First-principles data

At the DD-r²SCANH with spin-orbit coupling level, rhombohedral ZnSiF$_{6}$ (R$\bar{3}$) shows a computed electronic band gap of 12.7 eV.
According to r2SCAN, tetragonal RhNb (P4/mmm) has a lowest energy change on exchanging the positions of two dissimilar atoms of 1.27 eV.
According to r²SCAN+rVV10, orthorhombic Sn$_{5}$Cu$_{6}$Dy$_{3}$ (130) (Immm) has a surface energy per unit area of 1.2 J m⁻².
According to r2SCAN, tetragonal AlAg$_{2}$Pd$_{2}$ (I4/mmm) has a volume per atom of 16 Å³ per atom.